Simulation summary

LaZrSbO6 (space group P312) | GGA-PBEsol | formation energy -2.73 eV per atom
InAu2Sb (space group #166), (11-20) surface plane, 4.2 Å film | GGA-PBEsol (remark: doubtful) | density of states within about 0.2 eV of the Fermi level 0.374 states/eV per atom
Be2HgZnS4 (space group Cm) | HSE | theoretical widest gap near the Fermi level 2.819 eV | theoretical gap between filled and empty levels 2.819 eV
GaAl2AsSb2 (space group Cm), neutral Al vacancy (next to 1 As and 3 Sb), 36-atom cell, from the pure elements | PET-MAD-S 1.6+D3(BJ) (machine-learned potential) | formation energy 2.88 eV
Y3Sn7 (space group #65), (100) surface plane, 4.4 Å film | HSE | theoretical band gap 0.00 eV
ScWO4 (space group #65), (010) surface plane, 6.9 Å film | HSE (remark: doubtful: it includes the strain energy of another functional's geometry) | surface energy 0.74 J/m²
LaAuSn (space group #216), (110) surface plane, 7.3 Å film | GGA-PBEsol | work function 3.70 eV
Ba2RhBiN (space group #123), O_N center, 1 in 6 | SOGGA | density of states within about 0.4 eV of the Fermi level 0.457 states/eV per atom